Computed values

Within PBEsol, RbCuS [Cmcm] (remark: without LO-TO splitting) is found to have a highest zone-center phonon frequency of 426 cm⁻¹.
NbMo3Ru4 [P-6m2] was studied in HISS, where its calculated band gap equals 0.00 eV.
Bi3O4Cl [P4/mmm] was studied in PBEsol, where its lowest optical phonon at the zone centre (negative if imaginary) equals 53.52 cm⁻¹, its mean electronic relative permittivity equals 6.457 and its long-wavelength refractive index (mean over directions) equals 2.541.
CSi5 [Imm2, No. 44] was studied in r2SCAN, where its bulk modulus equals 119 GPa.
Ti3Se [R-3c, No. 167] was studied in LDA (remark: without LO-TO splitting), where its highest zone-center phonon frequency equals 377 cm⁻¹.
Ba2IrZnO6 [Fm-3m, No. 225] (+1% biaxial strain in the (001) plane) was studied in PBEsol (remark: not the ground state; without LO-TO splitting), where its highest zone-center phonon frequency equals 724 cm⁻¹.
NbMoSi4C6 [P3m1, No. 156] was studied in r2SCAN, where its density of states within about 0.4 eV of the Fermi level equals 0.298 states/eV per atom, its spin polarisation near the Fermi level equals -1.59 % and its largest spin moment on one atom equals 0.239 μB.
Within evGW0@r2SCAN, CaIn2Se4 [I422, No. 97] is found to have a calculated smallest direct gap of 2.952 eV.
TaCu2 [I4/mmm, No. 139] was studied in PET-OMat-S (machine-learned potential), where its elastic Debye temperature equals 293.0 K.
Within WC, L12 TiCo3 (+2.4% biaxial strain in the (110) plane) is found to have a density of states within about 0.2 eV of the Fermi level of 1.181 states/eV per atom, a mean Fermi velocity of 2.304 10⁵ m/s, a spin polarisation near the Fermi level of -73.47 % and a largest spin moment on one atom of 1.135 μB.
Within PBEsol, In2Al3As3Bi2 [Imm2] is found to have a bulk modulus of 53 GPa.
Within r2SCAN, MgScCu4 [F-43m, No. 216] is found to have a lowest optical phonon at the zone centre (negative if imaginary) of 119.3 cm⁻¹.
Within MN15-L, NbIrNiAl [F-43m] is found to have a density of states within about 0.2 eV of the Fermi level of 1.088 states/eV per atom and a mean Fermi velocity of 2.087 10⁵ m/s.
Within rev-vdW-DF2, AlAsSiS [P3m1, No. 156] (remark: without LO-TO splitting) is found to have a highest zone-center phonon frequency of 494 cm⁻¹.
Within r2SCAN, SrLaCu2As2 [P-3m1, No. 164] is found to have a volume of 21.9 Å³ per atom.
Within HSE06, BaAu2InS4 [I222] is found to have a calculated band gap of 0.00 eV.
ScInAl2O6 [P-3m1] (at 4 GPa) was studied in r2SCAN, where its lowest optical phonon at the zone centre (negative if imaginary) equals 117.0 cm⁻¹.
Within HSE06, hexagonal Pd2Ge [P-62m, No. 189] (+5.4% shear strain between [0001] and [11-20]) is found to have a calculated band gap of 0.00 eV.
Al4GaAs5 [Imm2, No. 44] was studied in HSE06 (remark: doubtful: it includes the strain energy of another functional's geometry), where its formation energy equals -0.61 eV per atom.
RuAl7 [P4/mmm, No. 123] was studied in HSE06, where its volume equals 15.2 Å³ per atom.
NiPd5Ag2 [P2/m, No. 10] was studied in PET-OMat-S (machine-learned potential), where its lowest optical phonon at the zone centre (negative if imaginary) equals 56.01 cm⁻¹.
Within HISS, NiPd2Zn [Fm-3m, No. 225] (remark: without LO-TO splitting) is found to have a highest zone-center phonon frequency of 224 cm⁻¹.
InGa3AsBi3 [Amm2, No. 38] was studied in BEEF-vdW (remark: without LO-TO splitting), where its highest zone-center phonon frequency equals 190 cm⁻¹.
Within HSE06, RhIn2 [Cmc21] (-1.5% uniaxial strain along [001]) is found to have a density of states within about 0.2 eV of the Fermi level of 0.281 states/eV per atom, an energy relative to the unstrained cell of 1.089 meV/atom and a uniaxial stress, positive in tension of -0.958 GPa.